Computed values

## V_O + Cl near the interface of o-HfO2(100) on amorphous SiO2, located 0.7 Å inside the orthorhombic HfO2 layer from interface 1
HSE results
remark: one site in one model
spin-only total magnetic moment of the supercell, charge state +1: 0.00 Bohr magnetons
shortest bond length of the Cl atom, to Hf, charge state +1: 2.389 Å
IAO charge of the Cl atom, charge state +1: -0.13 e

## Nb_Pt in free-standing monolayer 1T-PtS2
HSE results
remark: such sites, shapes and spins missed their lab check
total spin magnetisation (q = -1): 2 Bohr magnetons
separation between the Nb atom and its closest neighbour, S, for q = -1: 2.33 Å
QB(Nb) at q = -1: 1.88 e

## vacant Si site near the boundary between SiO2 and a Si(111) substrate, 0.7 Å into Si from interface 2, site bonded to 1 O and 3 Si
HSE results
remark: one site in one model
spin-only total magnetic moment of the supercell, charge state -1: 1 Bohr magnetons
shortest O-Si distance across the vacancy in charge state -1: 1.70 Å
largest Hirshfeld atomic magnetic moment, on Si, in charge state -1: 0.30 Bohr magnetons

## interstitial H defect near the a-SiO2/β-Ga2O3 interface with (-201) orientation, 1.6 Å from interface 2 in a-SiO2, bonded to 1 O for q = +1 and to 1 Ga for q = -1
HSE results
remark: one site in one model
spin-only total magnetic moment of the supercell, charge state -1: 0.00 Bohr magnetons
shortest bond length of the H atom, to Ga, charge state -1: 1.536 Å
IAO charge of the H atom, charge state -1: -0.12 e

## an O vacancy near the interface of Al2O3 on Ga-terminated GaAs(001), 0.1 Å into the amorphous Al2O3 from interface 2, the lower cation-terminated (001) face of GaAs against Al2O3, at a site bonded to 1 Al + 2 Ga
HSE results
remark: one site in one model
spin-only total magnetic moment of the supercell, charge state -2: 0.00 Bohr magnetons
shortest Al-Ga distance across the vacancy in charge state -2: 2.49 Å

## O interstitial near the amorphous Al2O3/amorphous InGaZnO4 interface, 0.5 Å inward from interface 2 in amorphous InGaZnO4, bonded to 1 O + 1 Zn at q = +2 and to 1 Al + 2 In + 1 Zn at q = -2
HSE results
remark: one site in one model; its depth differs with its charge
spin-only total magnetic moment of the supercell, charge state -2: 0.00 Bohr magnetons
shortest bond length of the O atom, to Al, charge state -2: 1.900 Å
IAO charge of the O atom, charge state -2: -0.98 e

## O interstitial near the amorphous Al2O3/amorphous In3GaZn2O8 interface, 1.3 Å from interface 1 in a-Al2O3, bonded to 2 O for q = +2 and to 3 Al for q = -2
HSE results
remark: one site in one model
spin-only total magnetic moment of the supercell, charge state 0: 0.00 Bohr magnetons
shortest bond length of the O atom, to O, charge state 0: 1.490 Å
IAO charge of the O atom, charge state 0: -0.46 e

## Si dangling bond (backed by two C and one N) with an added Br near the nitrided SiO2/4H-SiC(11-20) interface, site 0.7 Å into 4H-SiC from slab interface 2
HSE results
remark: one site in one model
spin-only total magnetic moment of the supercell, charge state 0: 0.00 Bohr magnetons
shortest bond length of the Br atom, to Si, charge state 0: 2.162 Å
IAO charge of the Br atom, charge state 0: -0.15 e

## Ga vacancy near the HfO2/GaN(0001) interface, d = 6.1 Å from interface 1 into GaN, (0001) Ga-face of GaN abutting HfO2, NN: 4 N
HSE results
remark: one site in one model; a broken-symmetry spin state
spin-only total magnetic moment of the supercell, charge state +1: 0.00 Bohr magnetons
shortest distance between N atoms on opposite sides of the vacancy, charge state +1: 3.58 Å
largest Hirshfeld atomic magnetic moment, on N, in charge state +1: 0.76 Bohr magnetons

## As vacancy near the interface of pseudomorphic Al0.25Ga0.75As on GaAs(001), 9.2 Å into the GaAs from interface 1, site bonded to 4 Ga
HSE results
remark: one site in one model
spin-only total magnetic moment of the supercell, charge state +1: 0.00 Bohr magnetons
shortest distance between Ga atoms on opposite sides of the vacancy, charge state +1: 2.95 Å

## interfacial N dangling bond backed by three Ga, with F added, in Si3N4 on the polar faces of GaN, interface 2 (Si3N4 on N-polar GaN(000-1)), 1.1 Å into the GaN
HSE results
remark: one site in one model; the passivant doesn't stay bonded at the defect; the defect moves or rebonds away from this site
spin-only total magnetic moment of the supercell, charge state -1: 1 Bohr magnetons
shortest bond length of the F atom, to Si, charge state -1: 1.734 Å
IAO charge of the F atom, charge state -1: -0.52 e
largest Hirshfeld atomic magnetic moment, on N, in charge state -1: 0.75 Bohr magnetons

## vacant Ge site near the boundary between Al2O3 and a Ge(001) substrate, site coordinated to 4 Ge in the Ge layer, 7.6 Å below its upper (001) interface with Al2O3 (interface 1)
HSE results
remark: one site in one model
spin-only total magnetic moment of the supercell, charge state -3: 1 Bohr magnetons
shortest distance between Ge atoms on opposite sides of the vacancy, charge state -3: 3.04 Å
largest Hirshfeld atomic magnetic moment, on Ge, in charge state -3: 0.16 Bohr magnetons

## an O vacancy with added Se near the interface of amorphous SiO2 on amorphous InGaZnO4, 1.3 Å into the amorphous InGaZnO4 from interface 1
HSE results
remark: one site in one model; the passivant doesn't stay bonded at the defect
spin-only total magnetic moment of the supercell, charge state +5: 1 Bohr magnetons
shortest bond length of the Se atom, to O, charge state +5: 1.689 Å
IAO charge of the Se atom, charge state +5: 1.30 e
largest Hirshfeld atomic magnetic moment, on Se, in charge state +5: 0.55 Bohr magnetons

## Sn_Ga defect near the interface between amorphous Al2O3 and the amorphous InGa3Zn2O8 beneath it, z = 0.7 Å into a-InGa3Zn2O8 (z = 0 at interface 1), bonding neighbors: 4 O
HSE results
remark: one site in one model
spin-only total magnetic moment of the supercell, charge state +1: 0.00 Bohr magnetons
shortest bond length of the Sn atom, to O, charge state +1: 1.938 Å
IAO charge of the Sn atom, charge state +1: 1.79 e

## interstitial H near the interface of HfO2/SiO2 on Si0.75Ge0.25(001) strained to Si, 0.6 Å into the Si0.75Ge0.25 from interface 1, the upper (001) face of Si0.75Ge0.25 against SiO2, bonded to 2 Si at charge +1, bonded to 1 Si at charge -1
HSE results
remark: one site in one model
spin-only total magnetic moment of the supercell, charge state +1: 0.00 Bohr magnetons
shortest bond length of the H atom, to Si, charge state +1: 1.624 Å
IAO charge of the H atom, charge state +1: -0.16 e

## Ge vacancy near the SiO2/strained Si0.75Ge0.25(110) interface (in-plane lattice parameter of Si), Si0.75Ge0.25 side of interface 2, d = 6.5 Å, NN = 1 Ge + 3 Si
HSE results
remark: one site in one model
spin-only total magnetic moment of the supercell, charge state -1: 1 Bohr magnetons
shortest Si-Ge distance across the vacancy in charge state -1: 3.24 Å
largest Hirshfeld atomic magnetic moment, on Si, in charge state -1: 0.23 Bohr magnetons